Relaxed structures from a DFT study of S on P's site at the In core of the 90° Shockley partial in InP (F-43m)

They can include metastable forms and reference structures, such as a clean host or a free molecule. Learned potentials proposed many of the starting structures, and made any amorphous part.

The defect in the dipole's cell (In288P287S, charge -1), relaxed in r2SCAN:
576
Lattice="20.4103 -20.5032 0.021 22.9027 20.5032 -0.0398 0 0 16.707" pbc="T T T"
P 21.237 -17.517 0.046
In 23.626 -16.653 0.034
P 16.283 -14.087 0.034
P 23.52 -14.095 0.018
In 18.701 -13.239 0.026
P 11.413 -10.666 0.037
P 18.675 -10.675 0.015
In 13.837 -9.8 0.017
In 21.09 -9.824 0.006
P 21.134 -7.262 0
In 8.944 -6.381 0.023
In 16.329 -6.401 0.004
In 30.711 -6.427 -0.003
P 37.692 -3.913 0.013
P 8.846 -3.823 0.021
In 3.966 -2.989 0.033
P 39.778 -0.446 0.001
In 8.175 0.415 0.034
P 36.893 2.938 0.034
In 39.301 3.852 0.014
P 24.598 6.424 -0.015
P 31.886 6.355 0.026
P 17.446 6.456 -0.011
In 34.309 7.247 0.01
In 19.838 7.298 -0.014
In 27.023 7.263 -0.011
P 19.837 9.846 -0.002
P 27.05 9.826 -0.005
In 15.045 10.644 0.009
In 22.237 10.695 -0.006
In 29.471 10.676 0.006
P 22.183 13.247 0.004
P 29.435 13.241 -0.006
In 17.392 14.048 -0.003
In 24.586 14.098 -0.003
P 24.462 16.652 0.001
In 19.641 17.5 0.001
P 3.583 -0.446 0.106
In 1.172 0.435 0.08
In 31.888 3.767 0.065
P 15.006 13.186 0.054
In 33.203 -3.079 0.222
In 14.636 0.608 0.176
P 33.946 -0.612 0.839
In 12.111 0.655 1.327
P 35.972 -0.614 1.811
P 12.745 -3.696 1.938
P 29.995 -0.497 1.917
In 12.664 -6.299 2.046
P 27.216 -3.867 2.043
In 29.617 -3.04 2.042
P 22.934 -0.427 2.041
In 25.381 0.446 1.958
P 11.431 3.026 2.029
P 25.708 2.992 2.04
In 28.171 3.816 2.041
In 6.764 3.892 2.048
In 13.785 3.961 2.029
In 9.069 7.277 2.028
P 17.633 -17.506 2.135
In 20.038 -16.65 2.13
P 19.914 -14.093 2.113
P 27.09 -14.068 2.076
In 15.024 -13.274 2.121
In 22.318 -13.242 2.103
P 15.032 -10.687 2.109
P 22.285 -10.685 2.092
P 29.451 -10.688 2.07
In 31.861 -9.9 2.072
In 10.213 -9.77 2.129
In 17.459 -9.831 2.105
In 24.685 -9.823 2.086
P 31.843 -7.369 2.068
P 17.512 -7.26 2.104
P 24.717 -7.269 2.076
P 10.227 -7.176 2.114
In 19.94 -6.409 2.09
In 27.119 -6.424 2.066
P 5.221 -3.828 2.133
P 20.09 -3.846 2.088
In 36.51 -3.123 2.117
In 22.517 -2.968 2.059
In 7.636 -2.931 2.14
In 15.286 -2.947 2.069
P 15.906 -0.453 2.126
In 18.29 0.438 2.109
In 40.856 0.444 2.114
P 4.404 2.977 2.098
P 18.51 2.992 2.075
In 35.544 3.705 2.1
In 20.908 3.866 2.074
P 35.504 6.313 2.088
P 21.003 6.422 2.08
P 28.244 6.388 2.068
P 13.845 6.485 2.069
In 30.679 7.237 2.115
In 16.253 7.276 2.078
In 23.41 7.282 2.079
P 16.245 9.815 2.095
P 23.434 9.84 2.087
P 30.703 9.822 2.095
In 18.633 10.682 2.091
In 25.847 10.692 2.087
P 18.575 13.231 2.104
P 25.809 13.253 2.091
In 20.964 14.093 2.092
In 28.223 14.114 2.09
P 20.831 16.646 2.098
In 23.218 17.51 2.084
P 22.859 20.058 2.092
In 34.227 -6.542 2.192
In 4.794 0.433 2.171
P 33.024 2.881 2.211
P 34.163 -4.014 2.344
P 7.247 -0.391 2.25
In 32.312 0.402 2.521
S 12.366 -0.44 3.852
In 28.814 0.417 3.979
P 30.622 -4.089 4.111
P 23.668 -3.852 4.146
In 11.607 -2.984 4.104
In 26.075 -2.99 4.125
P 26.423 -0.443 4.096
P 39.562 -0.436 4.119
In 37.066 0.407 4.121
P 14.923 3.018 4.115
In 10.277 3.938 4.136
In 24.516 3.853 4.14
P 10.266 6.471 4.118
P 21.233 -17.522 4.217
In 23.627 -16.663 4.207
P 16.271 -14.108 4.204
P 23.506 -14.109 4.192
In 18.689 -13.255 4.199
In 25.899 -13.256 4.179
P 11.418 -10.682 4.208
P 18.672 -10.691 4.188
P 25.85 -10.707 4.172
In 28.248 -9.881 4.161
In 13.829 -9.776 4.188
In 21.084 -9.838 4.18
P 21.132 -7.277 4.172
P 28.238 -7.343 4.156
P 13.857 -7.181 4.162
In 30.653 -6.605 4.161
In 16.311 -6.377 4.19
In 23.537 -6.408 4.16
In 9.023 -6.261 4.209
P 37.665 -3.876 4.245
P 16.435 -3.808 4.194
P 9.044 -3.638 4.213
In 3.931 -2.995 4.21
In 18.906 -2.967 4.174
P 3.543 -0.451 4.204
P 19.358 -0.433 4.233
In 1.128 0.427 4.204
In 21.795 0.441 4.164
In 14.796 0.473 4.191
P 29.352 2.938 4.151
P 22.09 2.991 4.154
P 36.846 2.965 4.177
P 7.896 3.088 4.158
In 39.28 3.828 4.17
In 17.332 3.855 4.156
P 17.41 6.407 4.171
P 24.62 6.417 4.157
P 31.873 6.361 4.225
In 34.31 7.226 4.182
In 12.66 7.292 4.161
In 19.807 7.271 4.169
In 27.044 7.27 4.16
P 12.643 9.822 4.159
P 19.82 9.825 4.181
P 27.081 9.842 4.168
In 15.053 10.619 4.194
In 22.22 10.686 4.175
In 29.503 10.719 4.181
P 15.021 13.148 4.238
P 22.165 13.241 4.183
P 29.505 13.306 4.173
In 17.377 14.077 4.199
In 24.568 14.093 4.176
P 24.433 16.647 4.176
In 19.611 17.526 4.174
In 31.846 3.78 4.289
In 32.918 -3.145 4.411
In 8.355 0.57 4.356
P 32.197 -0.656 4.927
In 10.808 0.575 5.676
P 30.158 -0.67 5.858
In 27.095 -6.463 6.246
P 27.153 -3.912 6.223
In 29.554 -3.161 6.183
In 22.527 -2.98 6.244
P 22.947 -0.441 6.247
In 40.776 0.423 6.235
In 25.361 0.45 6.227
P 11.463 3.01 6.178
P 18.486 2.984 6.249
P 25.695 2.996 6.237
In 20.898 3.848 6.239
In 28.145 3.836 6.228
In 13.84 3.879 6.242
P 13.84 6.424 6.236
In 9.068 7.267 6.22
In 23.41 7.268 6.245
P 22.833 20.073 6.239
P 17.596 -17.518 6.303
In 20.008 -16.67 6.299
P 19.897 -14.109 6.29
P 27.086 -14.079 6.276
In 22.302 -13.259 6.281
In 15.063 -13.236 6.295
P 15.048 -10.661 6.272
P 22.269 -10.699 6.272
P 29.446 -10.696 6.251
In 31.851 -9.885 6.272
In 10.219 -9.783 6.299
In 17.474 -9.824 6.276
In 24.668 -9.839 6.257
P 31.83 -7.357 6.274
P 17.525 -7.26 6.263
P 24.69 -7.287 6.252
P 10.229 -7.187 6.294
In 34.221 -6.527 6.334
In 19.95 -6.41 6.261
In 12.665 -6.308 6.273
P 5.202 -3.852 6.284
P 20.1 -3.853 6.251
P 12.739 -3.702 6.285
In 36.44 -2.988 6.32
In 7.604 -2.925 6.294
In 15.255 -2.915 6.297
P 36.05 -0.453 6.251
P 7.021 -0.429 6.316
In 4.641 0.423 6.313
In 18.119 0.441 6.303
P 4.389 2.978 6.278
In 35.629 3.819 6.306
In 6.759 3.877 6.271
P 21.001 6.408 6.251
P 28.239 6.402 6.255
P 35.552 6.393 6.272
In 16.236 7.265 6.266
In 30.673 7.252 6.306
P 16.238 9.808 6.289
P 23.433 9.827 6.257
P 30.702 9.832 6.277
In 18.624 10.686 6.269
In 25.846 10.677 6.256
P 18.566 13.236 6.289
P 25.801 13.237 6.257
In 20.952 14.11 6.267
In 28.213 14.096 6.257
P 20.814 16.664 6.268
In 23.202 17.525 6.259
P 34.144 -4.008 6.422
P 15.635 -0.372 6.415
P 33.192 2.966 6.363
In 33.627 0.452 6.696
P 10.592 -0.451 8.049
In 29.177 0.396 8.14
P 26.652 -0.444 8.227
In 25.888 -13.221 8.35
P 25.855 -10.678 8.347
In 28.258 -9.854 8.338
P 28.257 -7.313 8.338
P 13.888 -7.229 8.337
In 23.54 -6.405 8.346
P 30.654 -3.966 8.315
P 16.478 -3.841 8.345
P 23.686 -3.844 8.335
In 18.928 -2.987 8.344
In 26.099 -2.966 8.319
In 11.26 -2.922 8.29
P 19.356 -0.451 8.334
In 21.768 0.442 8.315
P 7.946 2.978 8.335
P 22.075 2.991 8.331
P 29.409 2.951 8.284
P 15.017 3.111 8.341
In 10.306 3.884 8.28
In 17.391 3.917 8.346
In 24.5 3.859 8.325
P 10.265 6.429 8.296
P 24.603 6.416 8.339
In 12.66 7.261 8.324
In 19.837 7.301 8.341
In 27.029 7.254 8.347
P 12.649 9.795 8.327
In 22.235 10.702 8.344
P 22.177 13.255 8.347
In 24.581 14.104 8.344
P 24.454 16.659 8.337
P 21.22 -17.526 8.385
In 23.611 -16.666 8.382
P 16.274 -14.102 8.387
P 23.507 -14.109 8.367
In 18.689 -13.249 8.382
P 11.418 -10.682 8.393
P 18.67 -10.683 8.37
In 13.838 -9.808 8.367
In 21.083 -9.83 8.362
P 21.129 -7.268 8.355
In 30.656 -6.497 8.354
In 8.945 -6.382 8.385
In 16.33 -6.399 8.354
P 37.629 -3.852 8.41
P 8.848 -3.824 8.385
In 3.958 -2.984 8.381
P 3.558 -0.443 8.433
P 39.671 -0.434 8.351
In 37.193 0.342 8.435
In 1.126 0.422 8.377
In 8.198 0.407 8.401
P 36.862 2.928 8.377
In 31.895 3.759 8.442
In 39.266 3.829 8.365
P 31.889 6.349 8.389
P 17.446 6.456 8.351
In 34.319 7.225 8.377
P 19.837 9.848 8.352
P 27.054 9.818 8.35
In 15.039 10.658 8.375
In 29.473 10.671 8.369
P 14.987 13.197 8.423
P 29.437 13.237 8.353
In 17.353 14.108 8.369
In 19.589 17.524 8.357
In 33.003 -3.063 8.495
In 14.543 0.607 8.563
P 33.66 -0.705 8.879
In 12.063 0.6 9.835
P 12.752 -3.728 10.294
P 29.983 -0.512 10.35
In 25.405 0.433 10.315
P 27.09 -14.064 10.423
P 22.28 -10.69 10.447
P 29.457 -10.688 10.42
In 31.866 -9.883 10.431
In 24.679 -9.83 10.441
P 31.854 -7.354 10.424
P 24.706 -7.277 10.434
In 19.939 -6.407 10.444
In 27.108 -6.433 10.426
In 12.666 -6.31 10.396
P 27.196 -3.88 10.414
P 20.093 -3.845 10.444
In 22.522 -2.969 10.42
In 29.594 -3.044 10.41
In 15.276 -2.93 10.414
P 22.948 -0.429 10.393
In 40.866 0.432 10.427
P 4.4 2.975 10.442
P 11.434 3.039 10.377
P 18.515 2.987 10.429
P 25.718 2.983 10.397
In 28.185 3.8 10.399
In 6.76 3.895 10.397
In 20.909 3.864 10.424
In 13.793 3.953 10.401
P 21.007 6.419 10.429
P 28.25 6.376 10.424
P 13.847 6.482 10.43
In 9.074 7.277 10.38
In 16.249 7.284 10.438
In 23.411 7.283 10.428
P 23.435 9.841 10.434
In 18.63 10.694 10.439
In 25.847 10.695 10.436
P 18.571 13.24 10.442
P 25.808 13.257 10.436
In 20.959 14.101 10.436
In 28.222 14.12 10.443
P 20.829 16.649 10.428
In 23.213 17.511 10.423
P 22.875 20.059 10.419
P 17.62 -17.514 10.482
In 20.023 -16.659 10.476
P 19.913 -14.099 10.464
In 15.022 -13.282 10.477
In 22.316 -13.248 10.456
P 15.033 -10.691 10.461
In 10.214 -9.779 10.483
In 17.457 -9.83 10.459
P 17.511 -7.258 10.456
P 10.227 -7.187 10.469
In 34.219 -6.439 10.544
P 5.221 -3.822 10.479
In 7.64 -2.923 10.512
In 36.48 -2.878 10.504
P 15.911 -0.445 10.466
P 36.029 -0.397 10.546
In 4.793 0.43 10.502
In 18.282 0.433 10.452
In 35.577 3.652 10.493
P 35.514 6.283 10.453
In 30.688 7.218 10.484
P 16.243 9.824 10.454
P 30.706 9.807 10.455
P 34.149 -3.913 10.626
P 7.251 -0.382 10.612
P 33.055 2.835 10.562
In 32.395 0.313 10.78
P 12.326 -0.428 12.216
In 11.634 -2.891 12.449
In 28.816 0.419 12.377
In 37.416 0.414 12.441
P 23.512 -14.108 12.543
In 25.905 -13.252 12.529
P 18.68 -10.677 12.543
P 25.858 -10.702 12.525
In 28.256 -9.875 12.512
In 13.829 -9.779 12.54
In 21.092 -9.828 12.536
P 21.134 -7.269 12.529
P 28.25 -7.336 12.511
P 13.856 -7.189 12.516
In 30.662 -6.581 12.511
In 16.305 -6.372 12.54
In 23.54 -6.404 12.52
P 30.647 -4.067 12.475
P 37.7 -3.866 12.54
P 16.426 -3.805 12.542
P 23.672 -3.849 12.512
In 18.895 -2.966 12.524
In 26.082 -2.99 12.501
P 3.555 -0.448 12.545
P 26.423 -0.444 12.475
In 1.144 0.431 12.535
In 14.719 0.406 12.539
In 21.795 0.441 12.507
P 29.363 2.937 12.518
P 14.932 2.974 12.468
P 22.092 2.991 12.504
P 7.883 3.103 12.508
In 17.32 3.844 12.506
In 10.271 3.943 12.476
In 24.516 3.855 12.487
In 39.306 3.857 12.535
P 17.412 6.399 12.521
P 24.619 6.419 12.507
P 10.266 6.48 12.473
In 34.315 7.215 12.53
In 12.661 7.301 12.516
In 19.807 7.267 12.515
In 27.042 7.273 12.505
P 12.648 9.835 12.516
P 19.823 9.82 12.521
P 27.079 9.845 12.517
In 15.049 10.656 12.543
In 22.22 10.686 12.522
In 29.502 10.722 12.531
P 22.168 13.24 12.524
P 29.505 13.307 12.523
In 17.388 14.098 12.536
In 24.568 14.094 12.522
P 24.435 16.648 12.517
In 19.655 17.523 12.532
P 21.231 -17.52 12.564
In 23.626 -16.664 12.554
P 16.295 -14.083 12.561
In 18.707 -13.238 12.551
P 11.419 -10.691 12.562
In 9.024 -6.249 12.558
P 9.063 -3.639 12.565
In 3.931 -2.993 12.556
P 19.363 -0.435 12.574
P 39.837 -0.433 12.576
P 36.911 2.966 12.579
In 31.883 3.715 12.644
P 31.888 6.317 12.587
P 15.02 13.191 12.577
In 32.95 -3.105 12.732
In 8.356 0.587 12.744
P 32.284 -0.619 13.367
In 10.843 0.587 14.001
P 30.215 -0.633 14.247
In 29.608 -3.119 14.548
P 36.246 -0.462 14.538
P 11.442 3.03 14.539
P 19.917 -14.092 14.644
P 27.089 -14.065 14.633
In 15.072 -13.224 14.645
In 22.321 -13.245 14.634
P 15.05 -10.65 14.629
P 22.284 -10.686 14.626
P 29.458 -10.68 14.606
In 31.86 -9.859 14.625
In 10.215 -9.78 14.644
In 17.476 -9.816 14.629
In 24.683 -9.827 14.612
P 17.522 -7.253 14.617
P 24.711 -7.274 14.608
P 31.853 -7.325 14.625
P 10.227 -7.188 14.642
In 19.947 -6.405 14.616
In 27.117 -6.445 14.601
In 12.663 -6.31 14.625
P 5.198 -3.851 14.635
P 27.204 -3.893 14.59
P 20.092 -3.848 14.604
P 12.737 -3.722 14.63
In 22.517 -2.976 14.599
In 36.533 -3.009 14.626
In 7.604 -2.93 14.625
P 22.925 -0.436 14.604
In 18.137 0.44 14.645
In 25.331 0.462 14.576
In 40.966 0.456 14.643
P 4.386 2.982 14.632
P 18.49 2.983 14.597
P 25.69 3.005 14.589
In 6.755 3.89 14.619
In 13.827 3.866 14.564
In 20.899 3.851 14.588
In 28.138 3.855 14.569
P 13.843 6.417 14.584
P 21.001 6.41 14.601
P 28.234 6.416 14.605
P 35.559 6.409 14.633
In 30.675 7.247 14.642
In 9.073 7.279 14.574
In 16.235 7.266 14.607
In 23.408 7.271 14.593
P 16.24 9.811 14.627
P 23.43 9.829 14.607
P 30.7 9.828 14.624
In 18.632 10.672 14.611
In 25.843 10.679 14.606
P 18.586 13.218 14.614
P 25.798 13.239 14.608
In 20.972 14.093 14.621
In 28.21 14.098 14.604
P 20.851 16.643 14.622
In 23.234 17.516 14.619
P 22.966 20.072 14.633
P 17.632 -17.504 14.672
In 20.036 -16.651 14.659
In 34.244 -6.489 14.686
In 15.242 -2.923 14.651
P 6.995 -0.439 14.673
In 4.626 0.424 14.67
In 35.675 3.841 14.653
P 34.202 -3.95 14.764
P 15.677 -0.387 14.752
P 33.249 2.923 14.752
In 33.914 0.431 15.066
P 10.559 -0.451 16.383
In 29.117 0.434 16.456
In 11.256 -2.916 16.608
P 26.619 -0.43 16.576
In 37.374 0.392 16.617
P 29.397 2.976 16.63
In 10.296 3.892 16.634
In 25.902 -13.202 16.708
P 25.879 -10.654 16.703
In 28.283 -9.818 16.691
P 28.307 -7.267 16.692
P 13.885 -7.221 16.697
In 23.546 -6.399 16.696
P 30.791 -3.867 16.677
P 16.474 -3.842 16.701
P 23.688 -3.839 16.684
In 18.923 -2.986 16.699
In 26.1 -2.959 16.662
P 19.348 -0.45 16.696
In 21.755 0.449 16.673
P 7.938 2.984 16.686
P 22.07 2.996 16.684
P 15.014 3.122 16.681
In 17.394 3.918 16.689
In 24.493 3.868 16.675
P 10.263 6.435 16.656
In 12.66 7.261 16.666
P 12.652 9.796 16.675
